{"formula": "MgSc2HfN4", "sg": "P2/m, monoclinic", "xc": "r²SCAN", "calculated electronic band gap [eV]": 0.15}
{"formula": "Ba2GaNbO6", "sg": "Fm-3m", "xc": "PET-MAD-S 1.6 (machine-learned potential)", "v_L (polycrystal) [km s⁻¹]": 6.539, "polycrystalline transverse sound velocity [km s⁻¹]": 3.772, "Debye temperature from elastic constants [K]": 528.4}
{"formula": "Li6YLuAs4", "sg": "C2/m, monoclinic", "case": "+3% biaxial strain in the (100) plane, other dimensions held", "xc": "PET-OMat-S (machine-learned potential)", "remark": "without LO-TO splitting", "maximum zone-center phonon frequency (no LO-TO splitting) [cm^-1]": 415}
{"formula": "Mg2C3", "sg": "C2/m, monoclinic", "xc": "DFT-LDA", "remark": "without LO-TO splitting", "maximum zone-center phonon frequency (no LO-TO splitting) [cm^-1]": 1753}
{"formula": "LaRu2Si2N", "sg": "I4/mmm, tetragonal", "case": "+3% uniaxial strain along [110], other dimensions held", "xc": "PET-OMat-S (machine-learned potential)", "strain energy [meV per atom]": 10.51, "uniaxial stress σ (positive in tension) [GPa]": 6.757}
{"formula": "cubic CdS", "sg": "F-43m, cubic", "xc": "AFQMC", "bulk modulus B [GPa]": 63, "measured": "CdS (P63mc): bulk modulus 62 GPa"}
{"formula": "Sn3STe3Se2", "sg": "P1, triclinic", "xc": "DFT-LDA", "cell volume per atom [Å^3/atom]": 26.7}
{"formula": "Sr4Zn", "sg": "Pm-3m, cubic", "xc": "WC", "lowest q = 0 optical phonon frequency ν_opt (minus sign if imaginary) [cm^-1]": 26.22}
{"formula": "GeBiSe3", "sg": "P-31m, trigonal", "xc": "optPBE-vdW", "enthalpy of formation [eV atom⁻¹]": -0.34}
{"formula": "Ge4As3PSe4", "sg": "P1, triclinic", "xc": "rVV10", "cell volume per atom [Å^3/atom]": 25.5}
{"formula": "WRu2Cu", "sg": "Pmmm", "xc": "AM05", "calculated electronic band gap [eV]": 0.00}
{"formula": "RuGa2", "sg": "Fddd", "case": "-2% biaxial strain in the (100) plane", "xc": "PBEsol+DMFT", "maximum dynamically screened moment of a d shell in the paramagnetic state [Bohr magnetons]": 0.000, "largest unscreened (instantaneous) d-shell local moment [Bohr magnetons]": 1.451}
{"formula": "InGa2AlP4", "sg": "Pmm2, orthorhombic", "xc": "PET-MAD-S 1.6 (machine-learned potential)", "enthalpy of formation [eV atom⁻¹]": -0.52}
{"formula": "Sc2ZrN3", "sg": "Immm, orthorhombic", "case": "-1.5% uniaxial strain along [010]", "xc": "HSE", "electronic DOS in a window of about ±0.2 eV centered on the Fermi energy [states/eV per atom]": 0.157, "strain energy [meV per atom]": 3.815, "uniaxial stress σ (positive in tension) [GPa]": -7.271}
{"formula": "V2Co3", "sg": "I4/mmm", "xc": "r²SCAN", "electronic DOS in a window of about ±0.2 eV centered on the Fermi energy [states/eV per atom]": 0.820, "spin polarization around the Fermi energy [%]": -9.38, "largest atomic spin magnetic moment [Bohr magnetons]": 1.653}
{"formula": "Ge6SSeTe4", "sg": "P3m1", "xc": "HSE", "calculated electronic band gap [eV]": 0.61}